Crystal; Space group; System; Theory; Remark; g(EF), electronic density of states per atom at the Fermi level [states/(eV atom)]
HfSi2; Cmcm, #63; free-standing [001] NW (diameter 1.54 nm), wire stoichiometry Hf14Si28, 42 atoms in the 1D unit cell; PBEsol + non-self-consistent spin-orbit coupling on rescaled r2SCAN geometries; partly reconstructed from the ideal cut; 0.318